Crystal & Symmetry & Case & Method & Remark & Result \\
\hline
α-cristobalite SiO$_2$(101) surface with 4.9 single silanol groups per nm² & - & O atom (bonded to C and Al; accepting an H bond from O; one of 2 alike) of intact adsorbed Al(OEt)3, 0.61 nm⁻² coverage & HSE06 ΔSCF on r2SCAN+rVV10 geometries & not checked against measurements & core-level O 1s binding-energy shift (relative to O bonded to C and Al in gaseous Al(OEt)3) -0.45 eV \\
hydroxylated monoclinic HfO2(-111), with 2.3 terminal OH and 2.3 bridging OH per nm² & - & C atom (in C8H20N2OTa; bonded to N and 3 C) of the adsorbed product of the step O-Ta(NtBu)(NEt2)2* + H2O → O-Ta(NtBu)(NEt2)(OH)* + HNEt2 (earlier: Ta(NtBu)(NEt2)3 binds at O-H and loses NEt2 as HNEt2), coverage 0.76 per nm² & HSE06 ΔSCF on r2SCAN+rVV10 geometries & its lab check passed, but had no case like this; the product may have lower forms & C 1s BE (vs. E$_{vac}$ of the adsorbate-free surface, one-point calibration to experiment) 290.74 eV \\
wurtzite AlN & P63mc & Mo on Al's site, charge -1, 4 unpaired electrons, no free-carrier scattering, 1e20 defects/cm³ & PBEsol (partly with r2SCAN force constants) + T-matrix and Boltzmann transport & the same calculation in r2SCAN missed its lab check on dopants that give free carriers; the defect's scattering is probably a little low; leaves out scattering by the defect's spin or reorientation; rough, as an atom is too loosely held to be harmonic; rough, as its distortion may be an artifact of one k-point & average rate of phonon scattering by defects at 2 THz 12 ns⁻¹; average rate of phonon scattering by defects at 3 THz 190 ns⁻¹; average rate of phonon scattering by defects at 4 THz 91 ns⁻¹; average rate of phonon scattering by defects at 6 THz 120 ns⁻¹; average rate of phonon scattering by defects at 8 THz 130 ns⁻¹; average rate of phonon scattering by defects at 12 THz 120 ns⁻¹ \\
OH on Se's site in free-standing monolayer SnSe (puckered) & - & - & r2SCAN+rVV10 with spin–orbit coupling & one charge is never the lowest in HSE06 (negative U); such values missed their lab check & (0/+1) level relative to the valence band maximum 0.93 eV; (0/+1) level's depth below the conduction band minimum 0.37 eV; absolute (+1/0) transition level (vacuum level = 0) -3.71 eV; (−1/0) level relative to the valence band maximum 0.78 eV; (−1/0) level's depth below the conduction band minimum 0.52 eV; absolute (0/-1) transition level (vacuum level = 0) -3.86 eV \\
cubic SrTiO$_3$ (Pm-3m) with Ta at 12.5% of the Ti positions and a dopant density of 2.1 × 10²¹ /cm³ & - & neutral dopants in a periodic supercell, undoped r2SCAN lattice parameters, without SOC & TASK on r2SCAN geometries & not checked against measurements; forms that distort the whole host were lower & scattering potential of the dopant for conduction electrons (product of cell volume and r.m.s. matrix element, wave vector change 0.80 Å⁻¹, 0.09 eV from the band edge) 8 eV Å³ \\
TaN & P-6m2 & Zn migration by the interstitial mechanism & PBEsol on r2SCAN geometries & not checked against measurements & migration energy in the (001) plane 3.02 eV; upper bound on the barrier to 3D long-range migration, E$_m$ 4.58 eV; dissolution energy of Zn at the rate-limiting saddle point (reference: bulk zinc) 12.48 eV \\
inward migration of H at the Si-terminated h-MoSi$_2$(10$\bar{1}$1) surface & - & from the most stable adsorbed state of H to its most stable absorbed state at depth ≤ 2.15 Å, at 1.4 atoms/nm², tunneling ignored & RPBE + harmonic transition-state theory on rescaled rev-vdW-DF2 geometries and vibrations & not checked against measurements & decimal logarithm of the rate constant k in reciprocal seconds at 200 °C 1.7; decimal logarithm of the rate constant k in reciprocal seconds at 300 °C 3.8; decimal logarithm of the rate constant k in reciprocal seconds at 400 °C 5.3 \\
β-Ga2O3 & C2/m & Ca on Ga's site next to Sn on Ga's site, charge +1, spin 1/2, on the Ga site with 6 O at a mean 2.00 Å and the Ga site with 6 O at a mean 2.00 Å, about C1 symmetry, nucleus: O with 2 Ga at 1.90 to 2.06 Å and 1 Ca at 2.30 Å, with the most spin & r2SCAN on HSE06 geometries & in a test radical the isotropic part was over 25% off the all-electron value & ¹⁷O A$_{iso}$ -90.6 MHz; ¹⁷O anisotropic HFCC A$_{aniso}$ (A∥ = A$_{iso}$ + 2A_aniso) -106 MHz \\
hexafluoroacetylacetone (enol) adsorbed on fluorinated bixbyite Y2O3(111), with 3.1 bridging F per nm² & - & molecular adsorbate, areal density 0.52 nm⁻² & r2SCAN+rVV10 & at best metastable, as a reacted form is lower in r2SCAN+rVV10 & shortest bond length between an C atom of the adsorbate and an Y atom of the surface 2.71 Å; shortest bond length between an F atom of the adsorbate and an Y atom of the surface 2.49 Å; shortest bond length between an O atom of the adsorbate and an Y atom of the surface 2.42 Å; shortest bond length between an C atom of the adsorbate and an O atom of the surface 1.41 Å; largest C-C bond length change upon adsorption 0.147 Å; largest C-O bond length change, adsorbed minus free molecule 0.109 Å \\
NiSi & Pnma & interstitial C, another low site, C next to 4 Si and 2 Ni, host Ni displaced off the lattice sites, 0.78 Å from the nearest ideal Ni site & RPBE on rescaled r2SCAN geometries & not checked against measurements & relative energy E$_{rel}$ with respect to the site most favoured by r2SCAN (C with 3 Si and 3 Ni neighbours, no zero-point correction) 0.16 eV \\
uncovered (10$\bar{1}$0) surface of beta-phase Si$_3$N$_4$ & - & etch step COF2(g) → COF (on 1 N) + F (on 1 Si) (COF2 breaking its C-F bond), periodic slab with a lateral area of 1.32 nm² & HSE06-D3(BJ)//r2SCAN+rVV10 & not checked against measurements & adsorption energy ΔE$_{ads}$ of the unreacted species (more negative = more strongly bound) -0.95 eV; product energy relative to the separated reactants -1.89 eV \\
a bilayer of PtSSe (Se-Pt-S from the bottom) on ZrS2 in AbC CbA stacking & - & sites lettered from the bottom, anions in capitals, strained to a common lattice & optB86b-vdW & not checked against measurements; sensitive to the choice of valence shells & total energy minus that of the AbC AcB-stacked structure 76.43 meV per unit cell; perpendicular distance between facing atomic planes of neighbouring layers 3.556 Å \\